In4Se3S2 (C2/m) by PET-OMat-S (machine-learned potential) => bulk modulus 40 GPa